According to DFT (r2SCAN), intermetallic MnFe4Co5 (#83) has an energy of formation of -0.24 eV per atom.

At the DFT (r2SCAN) level, gold scandium oxide (Au3ScO6) (#12) shows an energy of formation of -1.09 eV per atom.

According to DFT (r2SCAN), magnesium hafnium nitride (Mg4HfN4) (#10) has an energy of formation of -1.01 eV per atom.

At the DFT (r2SCAN) level, cadmium zinc sulfide (CdZn2S3) (#9) shows an energy of formation of -0.91 eV per atom.

According to DFT (r2SCAN), KTe2O6 (R-3m) has an energy of formation of -1.27 eV per atom.

According to vdW-DF3-opt2, palladium tin selenide (PdSnSe) (#29) has an energy of formation of -0.50 eV per atom.

At the DFT (r2SCAN) level, Ag4CdP12 (P21/c) shows an energy of formation of -0.08 eV per atom.

At the DFT (r2SCAN) level, strontium bismuth oxide (Sr5Bi3O12) (#2) shows an energy of formation of -2.15 eV per atom.

According to r2SCAN+rVV10, ordered Mg0.25Cd0.75Se (#215) has an energy of formation of -0.91 eV per atom.

At the DFT (r2SCAN) level, lanthanum actinium antimonide (LaAcSb2) (#166) shows an energy of formation of -1.52 eV per atom.

According to DFT (r2SCAN), Cs2Se2S (#31) has an energy of formation of -0.99 eV per atom.

According to DFT (r2SCAN), ZnCdSb3As (#76) has an energy of formation of -0.08 eV per atom.

At the DFT (LDA) level, lanthanum tin hydride (La2SnH) (#129) shows an energy of formation of -0.76 eV per atom.

At the hybrid DFT (HSE06) level, platinum selenide (PtSe2) (#176) shows an energy of formation of -0.41 eV per atom.

At the DFT (r2SCAN) level, intermetallic ScHfOsIr (#216) shows an energy of formation of -0.91 eV per atom.

According to r2SCANh, PbZrO3 (R-3) has an energy of formation of -2.69 eV per atom.

According to DFT (r2SCAN), copper scandium indium sulfide (CuSc2InS4) (#160) has an energy of formation of -1.50 eV per atom.

At the DFT (r2SCAN) level, AlSi2As (#156) shows an energy of formation of -0.28 eV per atom.

As measured, BiCuTe2 (phase not stated) has a formation enthalpy of -61.3 kJ/mol (298 K, EMF). According to HSE06+D3, bismuth copper telluride (BiCuTe2) (#62) has an energy of formation of -0.15 eV per atom.

According to DFT (r2SCAN), sulvanite-type TaCu3Se4 has an energy of formation of -0.60 eV per atom.

At the r2SCAN+rVV10 level, L10 InMg shows an energy of formation of -0.14 eV per atom.

According to DFT (r2SCAN), WRe3C2 (P-6m2) has an energy of formation of -0.09 eV per atom.

According to r2SCAN+U, TiMnPbBaO6 (#160) has an energy of formation of -2.49 eV per atom.

According to hybrid DFT (HSE06), silver arsenide (AgAs2) (#14) has an energy of formation of 0.01 eV per atom.

At the DFT (r2SCAN) level, intermetallic ScNb7Ni2 (#123) shows an energy of formation of -0.09 eV per atom.

At the DFT (r2SCAN) level, Ge4SiO4TeSe5 (C2) shows an energy of formation of -1.07 eV per atom.

According to DFT (r2SCAN), BaCu9Au4 (I4/mcm) has an energy of formation of -0.16 eV per atom.

At the DFT (r2SCAN) level, Co4SiP3 (Pm) shows an energy of formation of -0.52 eV per atom.

At the DFT (r2SCAN) level, MgZnGe2As4 (P2221) shows an energy of formation of -0.28 eV per atom.

According to r2SCAN+rVV10, hafnium beryllium boride (HfBeB) (#187) has an energy of formation of -0.67 eV per atom.

According to hybrid DFT (HSE06), double perovskite InSr2SbO6 has an energy of formation of -2.22 eV per atom.

At the r2SCAN+rVV10 level, In2ZnGeN4 (#82) shows an energy of formation of -0.24 eV per atom.